Calculated properties

| compound | case | functional | remark | activation energy of the reverse reaction from the separately adsorbed products [eV] |
|---|---|---|---|---|
| SiH$_{4}$* → SiH$_{3}$* + H* on Si-terminated C54-TiSi$_{2}$(111) with 17.6 Ti/nm² preadsorbed | 1.36 nm² surface supercell | RPBE//rev-vdW-DF2 | the program warned about an electronic state; an adsorbed state may be short-lived; the saddle is mainly another motion than the bond's breaking | 2.29 |